DFT results

* Zr2Ni2InSb (I-42d), (112) surface, ending in 2 Zr over 2 Ni, from the bulk band edges: r2SCAN ionization energy 3.50 eV
* monoclinic Ca4 N4 Si1(1 0 0) slab (#14), outermost layer Ca, subsurface N, from the bulk band edges: HSE06 ionization energy 3.09 eV
* tetragonal ordered Hg$_{0.5}$Cd$_{0.5}$Te(0 0 1) slab (#115), outermost layer a half-occupied layer of Hg, subsurface Te, from the bulk band edges: HSE06 ionization energy 5.33 eV
* monoclinic O8 Ta1 Ti3(0 1 0) slab (#3), outermost layer 2 O, subsurface Ti, from the bulk band edges: r2SCAN ionization energy 4.23 eV
* triclinic C$_{22}$H$_{20}$CuN$_4$O$_6$(0 0 1) slab (#2), outermost layer H (out of CH), subsurface O, H, CN (out of C$_2$N), C, H, C, C (out of C$_2$N), H, C (out of CH) and H, from the bulk band edges: HSE06 ionization energy 7.62 eV
* cubic Ba2 Hf1 O6 Pt1(1 1 0) slab (#225), outermost layer a half-occupied layer of O, subsurface Ba$_2$PtHfO$_2$, from the bulk band edges: r2SCAN ionization energy 5.84 eV
* monoclinic Ag1 Ga1 Mg1 Se3(0 1 0) slab (#8), outermost layer Ag1 Ga1 Mg1 Se3, subsurface Ag1 Ga1 Mg1 Se3, from the bulk band edges: HSE06 ionization energy 5.70 eV
* hexagonal Al9 B1 Ca1 O18 Zr1(10$\bar{1}$0) slab (#176), outermost layer 2 O, subsurface O and 3 O, from the bulk band edges: r2SCAN ionization energy 8.11 eV
* orthorhombic Y2Mo3O12 (Pbcn), (011) surface, ending in O (out of 3 O) over O, MoO, O, O, O, 2 O (out of 3 O) and O, from the bulk band edges: r2SCAN ionization energy 8.59 eV
* monoclinic Ba1 O17 Sc4 Si5(0 0 1) slab (#11), outermost layer 2 O, subsurface Ba (out of BaO$_2$), 2 O, 2 Si, Sc$_2$O$_2$, 2 O, 2 O (out of BaO$_2$) and Si, from the bulk band edges: r2SCAN ionization energy 7.42 eV
* SrIn2O4 (Pnma), (100) surface, ending in Sr over O, from the bulk band edges: HSE06 ionization energy 5.30 eV
* trigonal K$_2$IrF$_6$ (potassium hexafluoroiridate(IV)) (#164), (10$\bar{1}$0) facet, outermost layer KF, subsurface 2 F, from the bulk band edges: HSE06 ionization energy 6.26 eV
* monoclinic ordered Cu$_2$Hg$_{0.6}$Zn$_{0.4}$SnS$_4$(0 0 1) slab (#5), outermost layer a half-occupied layer of Hg, subsurface S, Cu, S, Sn, S, Cu, S, Hg, S, Cu, S, Sn and S, from the bulk band edges: HSE06 ionization energy 5.54 eV
* CdGeAsP (I212121), (001) surface, ending in half a plane of As over CdGe, from the bulk band edges: HSE06 ionization energy 5.41 eV
* tetragonal ordered Mg$_{0.2}$Hg$_{0.4}$Cd$_{0.4}$Te(1 0 0) slab (#119), outermost layer MgHg$_2$Cd$_2$Te$_5$, subsurface MgHg$_2$Cd$_2$Te$_5$, from the bulk band edges: HSE06 ionization energy 5.56 eV
* monoclinic Al1 Cu1 S1 Te1(1 1 0) slab (#9), outermost layer Cu, subsurface Te and Cu, from the bulk band edges: HSE06 ionization energy 5.56 eV
* triclinic P4 S13 V2(0 0 1) slab (#2), outermost layer S, subsurface S, from the bulk band edges: r²SCAN+rVV10 ionization energy 6.52 eV
* rhombohedral Ca1 F6 Mo1(0001) slab (#148), outermost layer 3 F, subsurface Mo, from the bulk band edges: r²SCAN+U ionization energy 7.87 eV
* orthorhombic Bi2 Cu1 K1 S4(1 1 0) slab (#36), outermost layer S, subsurface Bi, from the bulk band edges: HSE06 ionization energy 4.94 eV
* monoclinic Bi1 Cu1 Mg1 S3(1 0 $\bar{1}$) slab (#11), outermost layer Bi, subsurface S, from the bulk band edges: HSE06 ionization energy 4.20 eV
* orthorhombic Ba1 Mg2 O7 Ti2(0 1 0) slab (#44), outermost layer BaO, subsurface TiO$_2$, from the bulk band edges: r2SCAN ionization energy 3.38 eV
* chalcopyrite copper aluminum ditelluride(1 1 0) slab, outermost layer CuAlTe$_2$, subsurface CuAlTe$_2$, from the bulk band edges: r²SCAN+rVV10 ionization energy 4.99 eV
* alpha-La$_2$W$_2$O$_9$(0 1 0) slab, outermost layer W, subsurface 2 O, from the bulk band edges: r2SCAN ionization energy 7.54 eV
* monoclinic Cs1 O2 Sb1(1 1 0) slab (#15), outermost layer Cs, subsurface O, from the bulk band edges: r2SCAN ionization energy 3.22 eV
* triclinic H4 Na2 O7 Te2(1 0 1) slab (#2), outermost layer TeO, subsurface O, from the bulk band edges: HSE06 ionization energy 6.84 eV
* InAlP2 (P-4m2), (001) surface, ending in half a plane of In over P, from the bulk band edges: r2SCAN ionization energy 4.98 eV
* orthorhombic Sr$_2$Ta$_2$O$_7$ (strontium pyrotantalate) (#63), (1 0 0) facet, outermost layer Sr$_2$Ta$_2$O$_7$, subsurface Sr$_2$Ta$_2$O$_7$, from the bulk band edges: HSE06 ionization energy 6.18 eV
* trigonal Ba1 Ca1 F6 Mg1(10$\bar{1}$1) slab (#163), outermost layer F, subsurface BaF (out of BaF$_2$) and Mg, from the bulk band edges: r2SCAN ionization energy 8.31 eV
* monoclinic Bi1 Sb7 Te12(0 0 1) slab (#12), outermost layer 8 Te, subsurface BiSb$_7$, from the bulk band edges: HSE06 ionization energy 4.79 eV
* CaNiP2O7 (P-1), (001) surface, ending in 2 O over O, from the bulk band edges: r²SCAN+U ionization energy 7.78 eV
* C6H2Cl4InN2S4 (Cmcm), (110) surface, ending in Cl (out of N2H2Cl) over 2 Cl (out of S2Cl2), In, 2 S (out of S2Cl2), N2H2 (out of N2H2Cl) and C4Cl, from the bulk band edges: HSE06 ionization energy 6.94 eV
* La3GaOS5 (Pnma), (101) surface, ending in LaGaS2 over S, from the bulk band edges: HSE06 ionization energy 6.15 eV